Simulation summary

Within HSE06, a substitutional hafnium impurity at the gallium site in zinc-blende gallium(III) arsenide (F-43m) (spin state with total moment 0 μB for defect charge +1 and 1 μB for defect charge 0) is found to have a (+1/0) donor level above the valence band of 1.28 eV and a (+1/0) donor level below the conduction band of 0.06 eV.
A vacancy of O in hexagonal La2O3 (P-3m1) (charge +2, on the O site with 4 La at 2.37 to 2.45 Å, atom: O with 6 La at 2.54 to 3.02 Å, 2.8 Å from the defect) was studied in HSE06 ΔSCF on r²SCAN geometries (remark: such values missed their lab check), where its O 1s binding energy shift with respect to the corresponding site in the pristine bulk equals 0.33 eV and its ΔE<sub>B</sub>(O 1s) relative to the perfect-crystal O site average equals 0.06 eV.
an isolated neutral Pd–Tl atom pair (most stable electronic state found within the spin-unrestricted approach) was studied in scalar-relativistic r²SCAN, where its ⟨S**2⟩ at r = 0.9 Å equals 0.75, its ⟨S**2⟩ at r = 1 Å equals 3.76, its ⟨S**2⟩ at r = 1.1 Å equals 3.76, its ⟨S**2⟩ at r = 1.2 Å equals 3.76, its ⟨S**2⟩ at r = 1.3 Å equals 0.76 and its ⟨S**2⟩ at r = 1.4 Å equals 0.78.
the gas-phase reaction SbH2(SiMe3) → SbH2 + SiMe3 was studied in a collision-limit estimate on ωB97M-V//PBE0-D3(BJ) (remark: not checked against measurements), where its log10(k∞,max/s⁻¹) at 200 °C equals -10.5, its log10(k∞,max/s⁻¹) at 300 °C equals -5.6 and its log10(k∞,max/s⁻¹) at 400 °C equals -2.1.
AlCl3 adsorbed on fluorinated MgO(111), with 13.1 bridging F per nm² (molecular adsorption, coverage 1.09 nm⁻²) was studied in rev-vdW-DF2//r²SCAN+rVV10 (remark: not checked against measurements), where its E<sub>ads</sub> (vs. ½ Al<sub>2</sub>Cl<sub>6</sub>) equals 0.21 eV.
Nb- and N-doped o-ZrO<sub>2</sub> (Pca2₁), Nb on 3.12% of cation sites and N on 1.56% of anion sites (cell and ions relaxed to zero stress, single Zr<sub>31</sub>NbO<sub>63</sub>N SQS cell) was studied in HSE06 (remark: not checked against measurements), where its one third of the trace of the optical dielectric tensor equals 4.77.
Within r²SCAN + a Boltzmann size-effect model, orthorhombic NiMgGe (Pnma) ((011)-oriented single crystal, current direction [100], completely diffuse boundary scattering at the surfaces) (remark: not checked against measurements; its bulk resistivity comes from a calculation that missed its lab check) is found to have a ρ<sub>film</sub> (5 nm, 295 K) of 60.0 μΩ cm, a ρ<sub>film</sub> (10 nm, 295 K) of 45.6 μΩ cm and a ρ<sub>film</sub> (20 nm, 295 K) of 37.9 μΩ cm.
a single Ti adatom on graphene was studied in transition-state theory on PBEsol with r²SCAN+rVV10's prefactor (remark: the same calculation in r2SCAN+rVV10 missed its lab check on barriers), where its single-path hopping rate in the most favourable direction at 25 °C equals 300 s⁻¹, its single-path hopping rate in the most favourable direction at 100 °C equals 41000 s⁻¹, its single-path hopping rate in the most favourable direction at 250 °C equals 1.1e+07 s⁻¹ and its single-path hopping rate in the most favourable direction at 400 °C equals 2.6e+08 s⁻¹.
Within r²SCAN+rVV10, the reaction Si-O + H2 → Si-H + H-O of one molecule with one Si-O bond in non-crystalline silicon oxycarbide containing 9 atom % C but no H (simulation cell Si<sub>42</sub>C<sub>10</sub>O<sub>64</sub>) (for the bond with the lowest-lying transition state identified) (remark: barely checked against measurements; the glass is a bond-switching model; probably about 0.2 eV too low, to judge by coupled cluster on molecules) is found to have a ΔE‡ relative to the molecule's lowest minimum beside the bond of 1.57 eV.
Within r2SCAN, a free-standing 0.62 nm thick (111) film of Cu (Fm-3m) (3 atomic layers, with 9 O atoms/nm² adsorbed in an ordered layer on the top face) (remark: magnetic here, unlike the bulk, perhaps spuriously) is found to have a perpendicular offset Δz of O above the highest-lying atom of the film of 1.02 Å and a minimum distance between adsorbed O and its nearest Cu neighbor of 1.85 Å.
The reaction B-O + H2O → B-OH + H-O of one molecule with one B-O bond in Si<sub>28</sub>B<sub>6</sub>P<sub>4</sub>O<sub>75</sub> model of BPSG with three B and two P for every 14 Si (reacted state of one typical bond of 1.35 Å, first shell of 3 O around the attacked B and 1 B + 1 Si around the departing O, whose bond angle is 142°) was studied in r²SCAN+rVV10 (remark: the glass is a bond-switching model), where its B–O distance for the scissile bond (attacked to departing atom) equals 2.56 Å, its B–O_mol distance at the attacked B equals 1.35 Å, its r(O_mol···H_transferred) equals 3.55 Å and its distance of the transferred hydrogen atom from the leaving oxygen atom equals 0.97 Å.
Within r²SCAN-D4//PBE0-D3(BJ), the gas-phase reaction Mo(OtBu)6 → Mo(OtBu)5 + OtBu (remark: not checked against measurements) is found to have a ΔH<sub>diss</sub>(298 K) of the bond of 220.8 kJ/mol.
An interstitial hydrogen atom in 4H-silicon carbide (4H polytype, charge -1, atom: Si with 1 H at 1.79 Å and 4 C at 1.89 to 1.96 Å, 1.8 Å from the defect) was studied in r²SCAN ΔSCF (remark: such values missed their lab check; the frozen core may make Si's shifts 10 to 20% too large), where its Si 2p binding energy shift with respect to the corresponding site in the pristine bulk equals -0.50 eV, its ΔE<sub>B</sub>(Si 2p) relative to the perfect-crystal Si site average equals -0.49 eV, its initial-state contribution to the Si 2p core-level shift relative to the same site in the perfect crystal equals -0.44 eV and its core-hole screening component of the silicon 2p XPS chemical shift vs. the same crystallographic site in the defect-free crystal equals -0.06 eV.
Within a collision-limit estimate on ωB97M(2)//PBE0-D3(BJ), the gas-phase reaction SiMe3(OEt) → SiMe3 + OEt (remark: not checked against measurements) is found to have a log10(k∞,max/s⁻¹) at 200 °C of -35.0, a log10(k∞,max/s⁻¹) at 300 °C of -25.4 and a log10(k∞,max/s⁻¹) at 400 °C of -18.7.
Within DD-r²SCAN, a substitutional lead impurity at the silicon site in low quartz (silicon dioxide) (lowest-energy structure taken separately for each charge) (remark: not checked against measurements) is found to have a lowest eigenvalue of the elastic dipole tensor in charge state 0 (positive for lattice expansion) of -0.5 eV, an intermediate principal elastic dipole component, charge 0 (sign convention: positive = expansive) of 3.3 eV and a largest principal value of the elastic dipole tensor in charge state 0 (positive for lattice expansion) of 7.5 eV.
Within RPBE, a Si dangling bond (backed by two Si and one Ge, a centre of the Pb family) near the interface of SiO<sub>2</sub>/Si<sub>0.75</sub>Ge<sub>0.25</sub>(001) strained to Si (0.9 Å into the Si0.75Ge0.25 from interface 1, total charge 0, reaction: Si-H → bare Si + H in a nearby bond) (remark: one path at one site in one model; the products have a lower arrangement; the same calculation in HSE06 missed its lab check) is found to have a ΔE = E<sub>final</sub> − E<sub>initial</sub> of 1.84 eV.
the gas-phase EI fragmentation pathway HfCl<sub>2</sub>(NH<sub>2</sub>) + e⁻ → HfCl(NH<sub>2</sub>) + Cl⁺ + 2e⁻ was studied in ωB97M-V//ωB97X-D3(BJ) (remark: not checked against measurements; the spin-orbit correction may lower a closed shell slightly too much), where its thermochemical onset at 0 K equals 18.12 eV.
Within LDA on r²SCAN+rVV10 geometries, an unsupported 3-cation-layer slab model of the rutile (P42/mnm) GeO<sub>2</sub> (101) surface (clean surface) (remark: not checked against measurements; it may have no barrier to the lower form; only metastable) is found to have an E<sub>surf</sub> (mean of both faces) of 1.96 J/m2, a formation energy from the bulk rutile polymorph (P42/mnm) of 944.0 meV per cation and a size of the vacuum-level shift from one face to the other of 0.00 eV.
Interstitial C in α-Al2O3 (R-3c) (charge 0, C1 symmetry, local vibrational mode: the 2nd highest of 2, an asymmetric Al-C-Al stretch) was studied in HSE06 at r²SCAN's lattice (remark: its lab check passed, but had no case like this), where its harmonic vibrational frequency equals 964 cm^-1.
Within rev-vdW-DF2, OH overlayer on Mo(321) (1.11 nm² of surface per periodic cell) (remark: at best metastable in rev-vdW-DF2) is found to have a work function Φ at 16.2 nm⁻² of 3.04 eV and an adsorbate Bader charge, averaged over the adlayer, at 16.2 adsorbates/nm² of -0.59 e.
Within PBEsol, decohesion at a (0001) layer of aluminum atoms substituting for cobalt in hexagonal cobalt (Co) (P6<sub>3</sub>/mmc) (Al coverage 4.78 atoms nm⁻² or 1 per 4 primitive 1×1 cells, no net cell charge, cleavage through a 1.98 Å interlayer gap) (remark: this method missed its lab check) is found to have a segregation energy per Al atom from the bulk to the relaxed fracture surface (negative for an embrittler) of -0.54 eV and a relative change in relaxed W<sub>sep</sub> vs. the pure crystal of -8.1 %.
removal of a neutral AsH<sub>3</sub> fragment from AlH<sub>3</sub>(AsH<sub>3</sub>)⁺ in vacuum to leave AlH<sub>3</sub>⁺ was studied in ωB97M-V//ωB97X-D3(BJ) (remark: not checked against measurements), where its dissociation energy D_0 equals 1.65 eV.
Within r2SCAN, an O atom (bonded to 1 Ga and 2 Zn; 2.88 Å from the defect) at an O vacancy holding one H (charge -1; as H on metal; the missing O was bonded to 1 Ga and 3 Zn; nearest metals Zn at 1.4 Å, Zn at 1.9 Å, Zn at 2.0 Å, Ga at 2.3 Å and Zn at 3.3 Å) in gallium zinc oxide (amorphous, 1 Ga per 5 Zn) (remark: such values missed their lab check; a learned potential made the glass; it may ionize in a larger cell; metals trap two of the electrons, and in HSE06 such forms are almost never as stable as charge +1) is found to have a ¹⁷O quadrupole coupling constant (C_Q) of 3.22 MHz and an asymmetry η<sub>Q</sub> of the quadrupole coupling tensor of 0.72.
Within scalar-relativistic ωB97M-V, an isolated pair of neutral Te and Ta atoms (lowest electronic state found, head-on collision, by centre-of-mass energy) (remark: not checked against measurements; lacks spin-orbit coupling, which matters here) is found to have a classical turning point at 1 eV of 1.981 Å, a classical turning point at 3 eV of 1.913 Å, a classical turning point at 10 eV of 1.765 Å, a classical turning point at 30 eV of 1.551 Å and a classical turning point at 100 eV of 1.260 Å.